Calculated properties

Calculations on the reaction B-C + HBr → B-Br + H-C of one molecule with one B-C bond in SiBCN (amorphous, 8 at% H, model formula Si₂₈B₂₄N₅₄C₈H₁₀) (minimum encountered when sampling such bonds) with rev-vdW-DF2 on r2SCAN+rVV10 geometries (remark: barely checked against measurements; the glass is a bond-switching model; this glass's gap and easiest reactions may be those of defects; probably about 0.2 eV too low, to judge by coupled cluster on molecules; the molecule may have easier ways to react) yield an E(TS) − E(free molecule) − E(empty glass) of 1.38 eV.

With r2SCAN+rVV10, we obtain for cubic zinc-blende AlN with 16.7% of the cations substituted by Be and 16.7% by Sn (fully relaxed, single Al₃₂Be₈Sn₈N₄₈ SQS) a mean Bader charge on Al atoms of 2.49 e, a mean Bader charge on Sn atoms of 1.99 e, a mean Bader charge on Be atoms of 1.73 e and a mean Bader charge on N atoms of -2.28 e.

With PBEsol ΔSCF on r2SCAN+rVV10 geometries, we obtain for a C atom (in C12H29N3Ta; bonded to 3 H and C; one of 7 alike) of the adsorbed product of the step O-H* + Ta(NtBu)(NEt2)3 → O-Ta(NtBu)(NEt2)2* + HNEt2 on hydroxylated α-Al2O3(0001), with 15.3 bridging OH per nm² (coverage 0.73 per nm²) (remark: its lab check passed, but had no case like this; the product may have lower forms) a C 1s BE (vs. E_vac of the adsorbate-free surface, one-point calibration to experiment) of 288.73 eV.

With PBE0-D3(BJ)//ωB97X-D3(BJ), we obtain for the gas-phase dissociative ionization e⁻ + SiCl(NMe2) → SiCl + NMe2⁺ (rearranged) + 2 e⁻ (remark: not checked against measurements) a thermodynamic threshold (T = 0 K) of 9.79 eV.

Calculations on the reaction CuI* + Al* → AlI* + Cu* on Al-terminated θ-CuAl2(001) precovered with 15.7 Al per nm² (slab area 1.46 × 10⁻¹⁴ cm² per cell) with optB88-vdW//rev-vdW-DF2 (remark: the same calculation in rev-vdW-DF2 missed its lab check on clean surfaces' barriers; the surface itself rearranges; an adsorbed state may be short-lived; the barrier may be too low, as DFT didn't follow the whole path; DFT didn't follow the whole path) yield a transition-state energy relative to the separately adsorbed products of 0.57 eV.

With r2SCAN, we obtain for a Ga atom (bonded to 4 O; to 5 O without the defect; 2.14 Å from the defect) at an O vacancy (charge 0; the missing O was bonded to 2 In and 1 Ga; nearest metals In at 1.5 Å, In at 2.0 Å, Ga at 2.1 Å, Ga at 3.2 Å and Zn at 3.4 Å) in In-Ga-Zn oxide (amorphous, 2:1:2 metal atomic ratio) (remark: not checked against measurements; a learned potential made the glass; with the core hole its sign may differ) an initial-state contribution to the Ga 1s binding energy shift from the average over Ga atoms in the defect-free film of 0.12 eV and an initial-state contribution to the Ga 1s binding energy shift, referenced to the same atom with no defect present of 0.48 eV.

Calculations on the band of the umbrella of CH3 bonded to N (mixed with the antisymmetric deformation of CH3 bonded to Si; 2 modes per cell) at the reacting site after the step SiMe3(NMe2) → SiMe3* + NMe2* on clean Ag(111) surface (computational cell 1.2 nm² in area) with r2SCAN+rVV10 (remark: not checked against measurements; the product may have lower forms) yield a surface-normal component of the infrared intensity per cell of 0.4 km/mol.

Calculations on the reaction Al(C2H5)(EtCp)* → Al(EtCp)* + C2H5* on Al-terminated Ni2Al3(10-11) with harmonic transition-state theory on r2SCAN+rVV10//rev-vdW-DF2 (remark: the same calculation in rev-vdW-DF2 missed its lab check on barriers; the barrier may be too low, as DFT didn't follow the whole path; the barrier may be far too high, as the path may not begin at the reactant's lowest pose) yield a base-10 logarithm of the per-site reverse rate constant in s⁻¹ at 300 °C and unit coverages of 5.7.

Calculations on the etch step *Ta + *OH + HI(g) → *Ta-I + H2O(g) (HI turning OH into H2O) on amorphous Ta₂O₅ surface with a coverage of 4.7 OH/nm² (Ta site with six starting O neighbours at 1.86, 1.90, 1.93, 1.97, 2.16, 2.17 Å, cell area 1.27 nm²) with RPBE//r2SCAN+rVV10 (remark: not checked against measurements; a higher saddle may lie on the way; one patch of a glass that a learned potential made; the saddle covers only a later part of the step; the saddle covers only part of the step; the surface is metastable, as it has a lower form) yield a reverse barrier height measured from the adsorbed product state of 0.14 eV.

Calculations on gaseous GeH2(SMe2) (name: (dimethyl sulfide)dihydridogermanium) with G0W0@ωB97X-D3(BJ)//ωB97X-D3(BJ) (remark: not checked against measurements) yield an ionization energy of occupied level 10, counted from the highest, degenerate levels grouped of 20.7 eV, an ionization energy of occupied level 11, counted from the highest, degenerate levels grouped of 23.7 eV and an ionization energy of occupied level 12, counted from the highest, degenerate levels grouped of 26.1 eV.

Calculations on a defect pair of a manganese-for-gallium substitution and a missing nitrogen atom in Ga1 N1 (ground-state structure at each charge state q) with r2SCAN (remark: not checked against measurements) yield a minimum principal component of the elastic dipole tensor, charge state -1, Fermi level at the valence band maximum (positive for expansion) of -9.6 eV, an intermediate principal double-force moment of the defect (elastic dipole, positive = expansive), charge -1, Fermi level at the top of the valence band of -3.6 eV and a P_max(q = -1, E_F = E_VBM), largest eigenvalue of the elastic dipole tensor (positive = expansion) of 2.8 eV.

With HSE06-D3(BJ)//r2SCAN+rVV10, we obtain for the reaction Zr(acac)3* + F* + Sn(acac)2(g) → Zr(acac)4* + SnF(acac)(g) at a top Zr atom (originally bonded to 6 F) on amorphous-phase ZrF₄ (periodic surface cell, 1.39 nm² in area) (remark: not checked against measurements; a state may be metastable; crowded by its periodic images; one site of one small amorphous model) a reaction energy of the ligand's uptake of 0.56 eV.

With PBEsol ΔSCF on r2SCAN+rVV10 geometries, we obtain for a Cl atom (in Cl5Si2; bonded to Si; Cl-Si 2.07 Å; one of 4 alike) of reacted Si2Cl6 (split into Cl5Si2 (on Ge) and Cl (on Ge)) on bare Ge(100), with buckled dimers (p(2×2)) (coverage 0.78 per nm²) (remark: not checked against measurements; other products may be lower) a Cl 2p3/2 core-level shift (CLS) from the line of Cl bound to Si in gas-phase Si₂Cl₆ of -2.04 eV.

With ωB97M-V/SMD//B3LYP-D4, we obtain for water attack on the SiN_x model cluster Si(NH₂)₃-NH₂ in the aqueous phase with rupture of the Si–N bond (extra explicit H2O: 6, medium: pure water, mechanism: associative) (remark: this method missed its lab check; ωB97M-V's Si-N barriers are far below those from measured etch rates) an overall free-energy barrier ΔG‡ (25 °C, largest climb from the reactants or any earlier minimum) of 71.0 kJ mol⁻¹ and a log10 of the reaction rate per bond in 1/s from the Eyring equation for pure water at 25 °C of 0.4.

Calculations on HfO₂ in the polar orthorhombic phase (space group Pca2_1, No. 29) with uncompensated V_O on 3.12% of O sites ((111) film at 0% biaxial strain, Hf32O62 cell, lowest unconstrained path found for polarization reversal in 32 formula units) with PBEsol (remark: not checked against measurements; a path that begins at a vacancy wasn't tried) yield an activation barrier for ferroelectric switching of 49.7 meV per formula unit.

Calculations on an N atom (in C6H18N3Ti; bonded to 2 C and Ti; one of 3 alike) of reacted Ti(NMe2)4 (split into C6H18FN3Ti (with F from the slab, with no bond to the surface) and C2H6N (on Si)) on Si(100)-(2×1), with one F on each dimer atom (coverage 0.85 per nm²) with r2SCAN ΔSCF on r2SCAN+rVV10 geometries (remark: not checked against measurements; other products may be lower) yield a N 1s BE shift (ref. N bonded to 2 C and Ti in TDMAT gas) of 0.88 eV, an initial-state part of the N 1s shift (relative to N bonded to 2 C and Ti in gaseous Ti(NMe2)4) of 1.81 eV and a final-state (screening) part of the N 1s shift (relative to N bonded to 2 C and Ti in gaseous Ti(NMe2)4) of -0.93 eV.

With HSE06, we obtain for the iridium interstitial in 4H-SiC [P6₃mc] (4H polytype, charge 0, spin 1/2, about C1 symmetry, nucleus: C with 4 Si at 1.88 to 1.90 Å, 3.01 Å from the atom with the most spin) a carbon-13 contact hyperfine coupling of 22.5 MHz, a b(¹³C) (where A∥ = a + 2b) of 2.61 MHz, a spin density integrated over the atom's Voronoi cell of 0.027 electrons, a s-orbital spin population in the atom's PAW sphere of 0.003 electrons and an integrated p spin density inside the atomic PAW sphere of 0.013 electrons.

With ωB97X-D3(BJ), we obtain for gaseous Co(NH2)(iPr-amd) (name: amido(N,N'-diisopropylacetamidinato)cobalt) a center-to-ligand d_min(Co–N) of 1.830 angstrom, a longest centre–ligand distance r_max(Co–N) of 2.052 angstrom, a narrowest N–Co–N angle of 66 ° and a widest N–Co–N angle of 171 °.

With ωB97M-V/SMD//B3LYP-D4 with 12 explicit outer waters and a learned potential's vibrations, we obtain for the aqueous conversion of [La(SO4)(H2O)8]⁺ (capped square antiprismatic, singlet, ligand bound by 1 sulfuryl O) to [La(SO4)(H2O)7]⁺ (capped square antiprismatic, singlet, ligand bound by 2 sulfuryl O) (balanced by liquid water; ligand, in any protonation state: sulfate) (remark: not checked against measurements; unsure by about 10 kJ/mol) a ΔG° at 25 °C of 10.0 kJ mol⁻¹.

Calculations on the aqueous complexation of [Zr(OH)₂(H₂O)₆]²⁺ by C₃H₄O₄ yielding [Zr(C₃H₃O₄)(OH)(H₂O)₄]²⁺ + 3 H₂O (ligand, in any protonation state: malonate) with ωB97M-V/SMD//B3LYP-D4 with no outer waters (remark: not checked against measurements, and ωB97M-V/SMD's mean absolute error on binding constants is 9.3 log units) yield a log K at 25 °C of 5.2 and a standard Gibbs energy of reaction (Δ_rG°) at 25 °C of -29.7 kJ mol⁻¹.

With PBEsol, we obtain for the band of the Si-H stretch of SiH bonded to three Si (one mode per cell) at the reacting site after the step PH3(g) → PH2* + H* (at the two atoms of one dimer (bare Si and bare Si)) on clean Si0.75Ge0.25(001)-2×1 (2.4 nm² cell) (remark: the product may have lower forms) an average length of the stretching bonds of 1.506 angstrom.

Calculations on an O vacancy with 2 N in place of 2 O beside it near the interface of Al2SiO5 on GaN(0001) (interface 1 between GaN (Ga face, (0001)) and amorphous Al₂SiO₅, 0.8 Å into the Al₂SiO₅) with HISS (remark: one site in one model; a lower structure may be missing; involves a charge at which two N have bonded as N2 or its anion; the defect moves or rebonds away from this site; includes a wider rearrangement of the stack; an unsure charge correction; not checked against measurements) yield a ΔE of passivation with N₂ and O₂ molecular references at E_F = E_midgap(GaN), negative = exothermic of 7.94 eV.

With G0W0@ωB97X-D3(BJ)//ωB97X-D3(BJ), we obtain for gaseous GeMe2(OH)2 (name: dihydroxydimethylgermane) an ionization energy of occupied level 7, counted from the highest, degenerate levels grouped of 14.7 eV, an ionization energy of occupied level 8, counted from the highest, degenerate levels grouped of 16.8 eV and an ionization energy of occupied level 9, counted from the highest, degenerate levels grouped of 18.2 eV.

With ωB97M-V//r2SCAN+rVV10, we obtain for acetylacetone (enol) adsorbed on α-cristobalite SiO2(101) with 4.9 Si-H per nm² (coverage 0.61 per nm², reacted: C5H9O2 (with H from the surface, on Si)) (remark: not checked against measurements; other products may be lower) a reactive adsorption energy relative to the gas-phase molecule (negative = exothermic) of -1.72 eV.